Relaxed structures from a DFT study of interstitial O near the interface of SiO2 on Si(001) (model 2)

They can include metastable forms and reference structures, such as a clean host or a free molecule. Learned potentials proposed many of the starting structures, and made any amorphous part.

A periodic cell (H6O85Si167), relaxed in r2SCAN:
258
Lattice="12.1738 0 0 0 12.1738 0 0.0833 -0.0539 29.9199" pbc="T T T"
H 12.119 8.148 0.039
Si 9.068 6.917 0.199
Si 7.036 10.716 0.524
Si 4.111 5.213 0.658
O 7.848 7.888 0.669
Si 0.943 0.379 0.805
O 8.62 5.53 0.905
O 3.861 6.762 1.05
H 3.534 1.2 1.109
Si 10.07 2.982 1.081
Si 11.162 7.719 1.073
O 2.056 11.393 1.118
Si 4.919 1.73 1.21
Si 0.031 4.07 1.209
Si 10.926 11.607 1.237
Si 7.315 8.811 1.935
O 2.982 9.059 1.859
Si 6.157 0.019 2.192
Si 8.738 4.562 2.224
Si 1.136 2.305 2.29
Si 4.741 3.727 2.362
Si 3.537 7.615 2.403
Si 10.988 9.614 2.439
Si 2.515 10.525 2.427
Si 9.947 1.114 2.456
Si 12.055 6.038 2.454
Si 6.741 4.25 3.524
Si 5.583 7.967 3.499
Si 7.961 0.618 3.593
Si 9.035 9.157 3.612
Si 4.358 11.45 3.585
Si 2.96 2.972 3.669
Si 1.794 6.642 3.696
Si 10.276 5.432 3.817
Si 0.632 10.172 3.792
Si 11.652 1.79 3.872
Si 3.687 1.114 4.936
Si 7.361 2.433 4.931
Si 6.118 6.097 4.9
Si 2.392 4.804 5.043
Si 9.638 7.322 5.043
Si 4.934 9.68 5.009
Si 8.498 10.965 5.005
Si 0.035 12.047 5.082
Si 10.981 3.639 5.167
Si 1.218 8.396 5.158
Si 5.557 1.737 6.25
Si 1.89 0.474 6.348
Si 4.281 5.427 6.316
Si 9.112 3.016 6.424
Si 7.851 6.675 6.401
Si 11.501 7.862 6.434
Si 3.101 9.041 6.399
Si 6.712 10.317 6.389
Si 10.335 11.52 6.397
Si 0.634 4.247 6.499
Si 4.966 3.539 7.591
Si 1.228 2.29 7.684
Si 6.112 12.141 7.719
Si 9.741 1.181 7.763
Si 8.481 4.853 7.773
Si 12.142 6.077 7.84
Si 3.663 7.23 7.769
Si 7.275 8.499 7.767
Si 10.93 9.713 7.78
Si 2.48 10.876 7.762
Si 3.182 2.719 8.873
Si 7.918 0.57 9.106
Si 11.583 1.799 9.118
Si 6.655 4.212 9.12
Si 5.461 7.879 9.134
Si 9.096 9.116 9.125
Si 0.591 10.392 9.112
Si 4.316 11.48 9.096
Si 10.298 5.471 9.158
Si 1.766 6.861 9.162
O 2.896 4.074 9.697
Si 12.171 -0.001 10.518
Si 3.695 1.084 10.471
Si 7.285 2.376 10.464
Si 10.941 3.628 10.469
Si 6.062 6.072 10.486
Si 9.706 7.324 10.501
Si 1.174 8.648 10.542
Si 4.878 9.707 10.499
Si 8.517 10.942 10.494
Si 2.337 5.211 10.697
Si 9.109 2.972 11.812
Si 1.849 0.591 11.867
Si 5.465 1.807 11.855
Si 0.527 4.322 11.875
Si 4.271 5.607 11.944
Si 7.882 6.731 11.852
Si 11.509 7.974 11.876
Si 3.03 9.232 11.887
Si 6.685 10.378 11.851
Si 10.345 11.521 11.879
Si 1.246 2.474 13.139
Si 8.483 4.836 13.1
Si 9.698 1.154 13.216
Si 4.876 3.683 13.179
Si 12.066 6.134 13.203
Si 3.681 7.44 13.241
Si 7.338 8.613 13.232
Si 6.02 -0.023 13.268
Si 10.955 9.75 13.347
Si 2.416 10.988 13.368
Si 11.593 1.81 14.447
Si 1.775 6.782 14.424
Si 3.068 3.063 14.514
Si 6.72 4.285 14.537
Si 10.222 5.453 14.509
Si 7.857 0.538 14.608
Si 5.522 8.026 14.573
Si 9.115 9.18 14.726
Si 0.585 10.368 14.782
Si 4.259 11.534 14.767
Si 2.525 5.006 15.703
Si 10.958 3.613 15.781
Si 6.328 6.226 15.839
Si 7.385 2.463 15.866
Si 9.367 7.132 15.913
Si 12.136 0.166 16.024
Si 3.657 1.311 15.976
Si 1.135 8.386 16.02
Si 4.856 9.622 16.164
Si 8.473 11.005 16.172
O 7.834 6.676 16.482
Si 0.595 4.495 16.957
Si 4.199 6.056 17.047
Si 5.553 2.011 17.218
Si 9.342 2.618 17.193
Si 11.465 7.305 17.163
Si 10.092 0.291 17.261
Si 1.784 0.922 17.349
Si 3.201 8.256 17.314
O 12.107 5.864 17.607
Si 6.745 9.992 17.579
O 5.301 3.362 18.091
H 2.15 11.964 18.238
O 6.007 0.879 18.285
Si 1.443 3.005 18.513
O 11.313 8.069 18.581
O 9.137 3.397 18.65
Si 4.244 4.421 18.713
O 3.003 8.55 18.923
O 2.87 3.616 19.044
Si 6.014 11.635 19.047
O 9.891 10.173 19.19
Si 7.254 8.412 19.383
Si 10.476 11.665 19.417
O 6.23 7.138 19.515
O 8.807 7.865 19.469
Si 10.22 8.655 19.591
O 4.516 11.38 19.628
O 0.452 2.908 19.793
O 12.048 11.681 19.871
O 4.848 4.951 20.117
Si 8.896 3.231 20.248
O 7.041 11.724 20.303
O 7.884 2.001 20.498
Si 2.93 8.347 20.529
H 7.021 9.222 20.601
O 9.635 0.085 20.672
Si 5.361 6.376 20.674
O 2.317 0.044 20.809
Si 8.11 0.498 21.047
O 10.299 2.901 20.977
O 8.233 4.522 20.974
O 4.056 7.281 21.028
O 1.427 7.93 20.953
O 10.951 8.679 21.022
Si 3.644 11.289 20.982
Si 11.883 2.746 21.209
O 3.233 9.755 21.244
Si 0.742 12.102 21.187
Si 12.186 7.913 21.74
O 0.144 1.302 21.789
O 11.712 6.371 21.802
O 6.3 6.006 21.95
O 4.554 11.748 22.226
O 0.139 3.848 22.291
Si 7.334 4.798 22.31
O 0.661 10.962 22.303
H 7.938 0.4 22.498
O 6.587 3.419 22.751
Si 12.016 5.283 22.944
O 0.12 8.616 23.206
O 8.25 5.226 23.582
Si 12.226 10.197 23.571
O 1.159 5.786 23.711
Si 4.598 0.017 23.773
O 4.962 1.584 23.767
O 10.714 10.742 23.782
O 10.821 5.292 24.013
Si 6.121 2.642 24.097
O 3.143 11.912 24.424
Si 9.43 4.78 24.606
O 5.713 11.396 24.617
O 9.553 3.165 24.713
O 7.338 1.84 24.822
O 8.208 10.633 24.757
O 6.321 8.873 24.937
O 0.964 10.49 24.884
O 3.244 5.193 25.001
O 5.607 6.347 24.952
Si 9.728 11.085 25.017
O 5.513 3.741 25.101
O 9.671 0.527 25.227
Si 1.661 5.386 25.179
Si 6.728 10.384 25.335
Si 8.842 1.906 25.432
Si 4.748 5.09 25.501
Si 2.393 10.969 25.493
O 0.98 3.959 25.589
Si 6.052 7.596 25.873
O 3.319 9.696 25.872
O 9.21 5.443 26.069
O 1.296 6.599 26.193
O 10.309 10.162 26.21
O 2.92 2.441 26.545
O 7.389 7.24 26.708
O 0.458 1.536 26.802
Si 1.382 2.893 26.751
O 4.865 7.901 26.927
O 2.163 11.739 26.892
O 8.778 2.223 27.013
O 6.676 10.523 26.967
O 4.724 5.153 27.118
H 3.628 2.636 27.168
Si 8.279 6.013 27.262
Si 3.736 8.988 27.278
O 12.026 8.483 27.482
Si 1.102 7.413 27.582
Si 11.133 9.855 27.555
Si 0.906 0.216 27.663
O 7.303 4.803 27.744
O 12.009 11.193 27.838
O 2.432 8.285 27.923
O 5.434 2.901 28.068
O 1.138 3.678 28.127
Si 5.771 4.494 28.144
O 5.517 0.279 28.253
O 4.42 10.046 28.31
Si 5.84 10.851 28.345
O 9.282 0.134 28.484
Si 8.881 1.705 28.525
O 9.152 6.575 28.51
O 0.934 6.261 28.728
O 10.007 9.764 28.743
Si 5.87 1.659 29.031
O 1.271 0.732 29.159
O 7.463 1.811 29.287
Si 1.317 4.765 29.287
O 9.887 2.628 29.389
O 5.5 5.099 29.609
Si 9.398 11.071 29.568
O 2.89 4.683 29.735

A periodic cell (H6O85Si167, charge -2), relaxed in r2SCAN:
258
Lattice="12.1738 0 0 0 12.1738 0 0.0833 -0.0539 29.9199" pbc="T T T"
H 12.096 8.176 0.043
Si 9.063 6.95 0.214
Si 7.039 10.766 0.544
O 7.837 7.93 0.645
Si 4.107 5.241 0.675
Si 0.934 0.406 0.828
O 8.606 5.568 0.917
O 3.839 6.792 1.046
H 3.531 1.226 1.073
Si 10.086 3.004 1.088
Si 11.153 7.754 1.095
O 2.044 11.419 1.143
Si 4.913 1.756 1.218
Si 0.042 4.094 1.232
Si 10.914 11.639 1.269
Si 7.311 8.853 1.925
O 2.985 9.104 1.866
Si 6.141 0.055 2.228
Si 8.751 4.572 2.219
Si 1.145 2.322 2.303
Si 4.737 3.751 2.374
Si 3.536 7.654 2.409
Si 9.922 1.151 2.485
Si 12.054 6.073 2.462
Si 10.998 9.649 2.476
Si 2.518 10.563 2.464
Si 6.766 4.246 3.507
Si 5.593 8.031 3.474
Si 7.926 0.676 3.646
Si 9.022 9.191 3.612
Si 4.35 11.494 3.642
Si 2.962 2.977 3.688
Si 1.788 6.688 3.704
Si 10.277 5.45 3.822
Si 0.649 10.196 3.844
Si 11.653 1.808 3.883
Si 6.18 6.142 4.792
Si 3.72 1.174 5.023
Si 7.273 2.471 5.019
Si 2.393 4.834 5.011
Si 9.632 7.351 5.035
Si 4.911 9.697 5.037
Si 8.481 10.995 5.018
Si 0.054 12.089 5.126
Si 10.991 3.656 5.177
Si 1.269 8.428 5.212
Si 4.346 5.496 6.12
Si 1.9 0.535 6.414
Si 9.105 3.033 6.419
Si 7.845 6.697 6.389
Si 11.496 7.893 6.412
Si 6.689 10.364 6.404
Si 10.33 11.541 6.402
Si 5.454 1.955 6.461
Si 0.647 4.277 6.506
Si 3.167 8.966 6.512
Si 6.068 0.031 7.718
Si 9.712 1.189 7.766
Si 1.217 2.352 7.766
Si 8.475 4.862 7.764
Si 12.094 6.101 7.812
Si 7.266 8.527 7.759
Si 10.931 9.726 7.778
Si 2.489 10.875 7.756
Si 4.71 3.913 7.872
Si 3.702 6.977 7.88
O 3.862 5.333 8.732
Si 7.893 0.568 9.105
Si 11.547 1.792 9.122
Si 6.679 4.242 9.137
Si 1.693 6.825 9.144
Si 5.473 7.892 9.136
Si 9.099 9.111 9.116
Si 0.607 10.364 9.108
Si 4.292 11.525 9.113
Si 3.011 2.855 9.155
Si 10.291 5.45 9.152
Si 2.626 4.934 10.191
Si 3.65 1.095 10.532
Si 7.289 2.382 10.462
Si 10.98 3.624 10.488
Si 6.149 6.103 10.508
Si 9.728 7.318 10.492
Si 1.158 8.599 10.545
Si 4.873 9.723 10.484
Si 8.514 10.936 10.486
Si 12.174 12.15 10.509
Si 0.726 4.298 11.701
Si 9.126 2.961 11.804
Si 4.278 5.48 11.794
Si 6.686 10.358 11.845
Si 1.831 0.539 11.908
Si 5.474 1.781 11.861
Si 7.934 6.734 11.875
Si 11.519 7.94 11.887
Si 3.034 9.178 11.864
Si 10.348 11.498 11.871
Si 1.232 2.468 13.104
Si 8.509 4.817 13.1
Si 12.127 6.034 13.102
Si 3.673 7.316 13.131
Si 9.708 1.136 13.209
Si 4.887 3.656 13.16
Si 7.35 8.599 13.233
Si 10.954 9.72 13.343
Si 6.031 12.123 13.264
Si 2.412 10.92 13.366
Si 11.605 1.792 14.437
Si 1.782 6.728 14.371
Si 3.066 3.027 14.482
Si 6.731 4.26 14.515
Si 10.279 5.425 14.468
Si 5.503 7.948 14.503
Si 7.865 0.516 14.6
Si 9.122 9.161 14.728
Si 4.259 11.495 14.749
Si 0.584 10.327 14.782
Si 2.53 4.969 15.68
Si 10.97 3.591 15.772
Si 6.343 6.192 15.808
Si 7.392 2.445 15.852
Si 9.391 7.097 15.878
Si 12.145 0.14 16.013
Si 3.661 1.282 15.954
Si 1.142 8.328 15.981
Si 4.848 9.558 16.11
Si 8.482 10.985 16.165
O 7.852 6.646 16.45
Si 0.605 4.47 16.946
Si 4.209 6.02 17.02
Si 11.476 7.265 17.139
Si 10.097 0.279 17.249
Si 5.557 1.985 17.194
Si 9.349 2.603 17.18
Si 1.792 0.901 17.339
Si 3.2 8.211 17.285
Si 6.737 9.952 17.54
O 12.115 5.832 17.619
O 5.302 3.319 18.098
H 2.158 11.952 18.24
O 6.018 0.847 18.259
Si 1.453 2.986 18.502
O 11.327 8.049 18.557
O 9.139 3.372 18.651
Si 4.25 4.396 18.693
O 3.002 8.524 18.901
Si 6.018 11.601 19.012
O 2.875 3.599 19.052
O 9.911 10.158 19.181
Si 7.265 8.395 19.349
Si 10.485 11.657 19.399
O 6.25 7.113 19.499
O 8.82 7.851 19.455
Si 10.237 8.637 19.562
O 4.526 11.37 19.624
O 0.466 2.902 19.796
O 12.055 11.675 19.872
O 4.858 4.93 20.102
Si 8.902 3.207 20.243
O 7.054 11.695 20.266
O 7.889 1.98 20.511
Si 2.94 8.329 20.503
Si 5.371 6.357 20.649
H 7.028 9.198 20.573
O 9.643 0.063 20.666
O 2.326 0.033 20.815
Si 8.113 0.465 21.026
O 10.306 2.885 20.979
O 8.243 4.501 20.974
O 4.07 7.268 21.008
O 1.442 7.911 20.955
O 10.965 8.662 21
Si 3.653 11.273 20.972
Si 11.892 2.739 21.204
O 3.239 9.739 21.224
Si 0.749 12.097 21.182
Si 12.195 7.904 21.729
O 0.158 1.298 21.793
O 11.717 6.363 21.805
O 6.304 5.992 21.936
O 4.557 11.727 22.226
O 0.135 3.841 22.297
Si 7.34 4.79 22.301
O 0.663 10.96 22.304
H 7.925 0.348 22.476
O 6.594 3.413 22.752
Si 12.017 5.277 22.949
O 0.119 8.614 23.195
O 8.251 5.229 23.576
Si 12.228 10.193 23.57
O 1.157 5.785 23.719
Si 4.6 0.012 23.767
O 4.967 1.579 23.756
O 10.718 10.741 23.789
O 10.819 5.292 24.017
Si 6.119 2.641 24.097
O 3.144 11.917 24.42
Si 9.425 4.786 24.609
O 5.714 11.398 24.618
O 9.545 3.17 24.711
O 7.333 1.845 24.832
O 8.209 10.638 24.76
O 6.324 8.88 24.946
O 0.971 10.485 24.88
O 3.246 5.218 25.007
O 5.614 6.354 24.959
Si 9.73 11.09 25.023
O 5.5 3.746 25.087
O 9.67 0.533 25.221
Si 1.662 5.402 25.191
Si 6.731 10.392 25.347
Si 8.841 1.912 25.439
Si 4.75 5.098 25.506
Si 2.394 10.977 25.495
O 0.987 3.972 25.6
Si 6.054 7.604 25.883
O 3.326 9.71 25.875
O 9.201 5.453 26.069
O 1.292 6.62 26.197
O 10.307 10.169 26.217
O 2.929 2.481 26.565
O 7.392 7.251 26.716
O 0.468 1.553 26.81
Si 1.386 2.914 26.774
O 4.863 7.912 26.931
O 2.163 11.756 26.887
O 8.791 2.235 27.015
O 6.68 10.539 26.973
O 4.731 5.163 27.119
H 3.628 2.636 27.211
Si 8.282 6.024 27.278
Si 3.741 9.008 27.287
O 12.024 8.5 27.483
Si 1.101 7.431 27.593
Si 11.129 9.871 27.57
Si 0.91 0.23 27.676
O 7.301 4.816 27.749
O 12.012 11.207 27.826
O 2.431 8.309 27.921
O 5.435 2.92 28.079
O 1.127 3.703 28.139
O 5.525 0.305 28.244
Si 5.77 4.511 28.162
O 4.429 10.069 28.308
Si 5.852 10.878 28.364
O 9.296 0.153 28.484
Si 8.895 1.723 28.534
O 9.157 6.589 28.516
O 0.938 6.279 28.732
O 10.006 9.791 28.753
Si 5.874 1.677 29.048
O 1.274 0.738 29.167
O 7.471 1.835 29.28
Si 1.32 4.783 29.311
O 9.903 2.647 29.387
O 5.497 5.136 29.613
Si 9.399 11.101 29.59
O 2.902 4.706 29.719

A periodic cell (H6O85Si167, charge -2), relaxed in r2SCAN:
258
Lattice="12.1738 0 0 0 12.1738 0 0.0833 -0.0539 29.9199" pbc="T T T"
H 12.137 8.182 0.048
Si 9.093 6.963 0.2
Si 7.039 10.775 0.529
O 7.887 7.972 0.619
Si 4.107 5.252 0.662
Si 0.936 0.42 0.824
O 8.6 5.596 0.911
O 3.844 6.804 1.037
H 3.528 1.25 1.067
Si 10.095 3.02 1.073
Si 11.185 7.761 1.093
O 2.039 11.423 1.136
Si 4.909 1.789 1.192
Si 0.046 4.107 1.219
Si 10.919 11.649 1.253
Si 7.346 8.864 1.915
O 2.999 9.112 1.867
Si 6.166 0.099 2.179
Si 8.771 4.592 2.203
Si 1.153 2.342 2.3
Si 4.735 3.771 2.368
Si 3.554 7.662 2.404
Si 9.932 1.168 2.465
Si 12.077 6.074 2.463
Si 11.012 9.666 2.459
Si 2.525 10.573 2.452
Si 6.78 4.25 3.478
Si 5.623 8.014 3.453
Si 7.943 0.668 3.62
Si 9.048 9.191 3.61
Si 4.375 11.55 3.562
Si 2.965 3.017 3.702
Si 1.819 6.685 3.709
Si 10.289 5.458 3.811
Si 0.654 10.212 3.843
Si 11.656 1.816 3.873
Si 6.216 6.123 4.793
Si 5.013 9.778 4.919
Si 3.684 1.17 4.979
Si 7.312 2.479 4.977
Si 9.685 7.353 5.044
Si 8.517 11.004 5.002
Si 2.415 4.862 5.073
Si 0.062 12.104 5.133
Si 10.983 3.664 5.164
Si 1.26 8.425 5.193
Si 4.422 5.458 6.191
Si 3.201 9.185 6.288
Si 1.898 0.56 6.431
Si 5.488 1.835 6.355
Si 9.112 3.026 6.424
Si 7.884 6.697 6.378
Si 6.734 10.374 6.386
Si 10.348 11.537 6.407
Si 0.615 4.285 6.515
Si 11.53 7.87 6.47
Si 3.98 7.36 7.489
Si 6.103 0.007 7.738
Si 4.846 3.669 7.714
Si 7.333 8.544 7.738
Si 9.727 1.187 7.761
Si 1.226 2.389 7.779
Si 8.42 4.84 7.756
Si 10.961 9.726 7.783
Si 2.504 10.905 7.769
Si 11.963 6.025 7.87
O 2.589 6.889 8.176
Si 7.917 0.566 9.12
Si 11.561 1.762 9.129
Si 3.032 3.041 9.126
Si 6.631 4.219 9.135
Si 5.54 7.934 9.122
Si 9.134 9.116 9.123
Si 0.637 10.307 9.12
Si 4.297 11.569 9.124
Si 10.177 5.399 9.19
Si 1.504 6.589 9.344
Si 3.647 1.198 10.486
Si 7.263 2.366 10.474
Si 10.898 3.567 10.492
Si 6.059 6.083 10.472
Si 9.679 7.295 10.509
Si 4.859 9.741 10.482
Si 8.511 10.927 10.496
Si 12.184 12.109 10.515
Si 2.376 4.798 10.558
Si 1.144 8.537 10.591
Si 9.083 2.93 11.84
Si 4.241 5.464 11.833
Si 1.843 0.537 11.878
Si 5.458 1.776 11.874
Si 0.536 4.185 11.862
Si 7.863 6.713 11.869
Si 11.473 7.921 11.914
Si 3.026 9.16 11.866
Si 6.676 10.348 11.853
Si 10.344 11.482 11.877
Si 8.477 4.806 13.105
Si 9.683 1.105 13.225
Si 1.222 2.381 13.182
Si 4.887 3.645 13.193
Si 12.086 6.046 13.162
Si 3.669 7.316 13.158
Si 7.32 8.586 13.241
Si 6.01 12.105 13.278
Si 10.937 9.709 13.361
Si 2.416 10.921 13.353
Si 1.782 6.713 14.395
Si 11.565 1.752 14.479
Si 3.065 3.012 14.519
Si 6.717 4.255 14.548
Si 10.235 5.407 14.491
Si 5.492 7.928 14.531
Si 7.844 0.494 14.618
Si 9.107 9.137 14.737
Si 0.584 10.318 14.779
Si 4.245 11.475 14.769
Si 2.511 4.949 15.707
Si 10.931 3.571 15.791
Si 6.329 6.183 15.841
Si 7.376 2.429 15.862
Si 9.379 7.086 15.906
Si 12.125 0.105 16.042
Si 3.652 1.256 15.977
Si 1.145 8.324 15.988
Si 4.841 9.547 16.126
Si 8.461 10.962 16.175
O 7.842 6.633 16.481
Si 0.572 4.459 16.95
Si 4.194 6.004 17.035
Si 11.465 7.267 17.139
Si 5.547 1.969 17.209
Si 9.323 2.571 17.195
Si 10.071 0.254 17.265
Si 3.199 8.197 17.289
Si 1.776 0.888 17.352
O 12.101 5.832 17.617
Si 6.728 9.931 17.554
O 5.276 3.29 18.128
O 6.041 0.834 18.263
H 2.144 11.948 18.263
Si 1.429 2.979 18.506
O 11.319 8.059 18.553
O 9.12 3.343 18.666
Si 4.232 4.382 18.709
O 2.989 8.524 18.902
Si 6.017 11.589 19.019
O 2.846 3.598 19.061
O 9.881 10.146 19.207
Si 7.259 8.373 19.358
Si 10.465 11.642 19.416
O 6.242 7.092 19.5
O 8.815 7.828 19.46
Si 10.225 8.624 19.569
O 4.517 11.38 19.62
O 0.44 2.882 19.798
O 12.037 11.658 19.881
O 4.836 4.92 20.119
Si 8.886 3.192 20.258
O 7.047 11.678 20.28
O 7.872 1.969 20.541
Si 2.935 8.332 20.504
H 7.025 9.169 20.588
O 9.631 0.058 20.685
Si 5.358 6.348 20.654
O 2.313 0.03 20.81
Si 8.099 0.451 21.046
O 10.29 2.879 20.999
O 8.229 4.496 20.974
O 4.064 7.268 21.01
O 1.439 7.916 20.961
O 10.958 8.648 21.005
Si 3.644 11.278 20.967
Si 11.877 2.725 21.212
O 3.242 9.741 21.223
Si 0.738 12.086 21.185
Si 12.191 7.896 21.732
O 0.143 1.283 21.8
O 11.722 6.353 21.798
O 6.293 5.99 21.942
O 4.545 11.743 22.221
O 0.135 3.828 22.298
Si 7.334 4.792 22.303
O 0.668 10.947 22.306
H 7.91 0.327 22.494
O 6.592 3.416 22.762
Si 12.022 5.268 22.943
O 0.11 8.604 23.201
O 8.254 5.238 23.57
Si 12.227 10.185 23.57
O 1.164 5.779 23.707
Si 4.592 0.02 23.763
O 4.959 1.586 23.765
O 10.718 10.74 23.784
O 10.826 5.291 24.013
Si 6.116 2.645 24.105
O 3.136 11.921 24.418
Si 9.427 4.79 24.6
O 5.709 11.401 24.604
O 9.54 3.174 24.698
O 7.329 1.845 24.838
O 8.209 10.65 24.751
O 6.332 8.887 24.937
O 0.969 10.479 24.881
O 3.254 5.232 25.005
O 5.626 6.362 24.956
Si 9.73 11.096 25.016
O 5.501 3.753 25.095
O 9.674 0.54 25.212
Si 1.668 5.407 25.182
Si 6.73 10.401 25.335
Si 8.842 1.916 25.432
Si 4.757 5.111 25.504
Si 2.391 10.977 25.491
O 0.998 3.977 25.595
Si 6.067 7.614 25.879
O 3.329 9.713 25.866
O 9.208 5.457 26.061
O 1.292 6.628 26.183
O 10.304 10.176 26.212
O 2.936 2.478 26.566
O 7.406 7.264 26.712
O 0.475 1.558 26.802
Si 1.393 2.918 26.768
O 4.877 7.925 26.928
O 2.162 11.753 26.886
O 8.801 2.241 27.007
O 6.677 10.55 26.96
O 4.738 5.186 27.118
H 3.641 2.662 27.196
Si 8.296 6.036 27.271
Si 3.747 9.014 27.279
O 12.03 8.511 27.475
Si 1.103 7.439 27.58
Si 11.13 9.88 27.563
Si 0.912 0.236 27.672
O 7.311 4.834 27.749
O 12.009 11.218 27.822
O 2.438 8.309 27.912
O 5.445 2.937 28.052
O 1.129 3.706 28.133
O 5.527 0.319 28.234
Si 5.779 4.527 28.153
O 4.428 10.082 28.299
Si 5.852 10.89 28.352
O 9.289 0.156 28.478
Si 8.9 1.729 28.526
O 9.183 6.596 28.504
O 0.935 6.285 28.716
O 10.01 9.794 28.748
Si 5.878 1.697 29.026
O 1.276 0.747 29.162
O 7.474 1.856 29.267
Si 1.322 4.793 29.297
O 9.917 2.649 29.374
O 5.504 5.139 29.611
Si 9.399 11.103 29.584
O 2.907 4.725 29.7
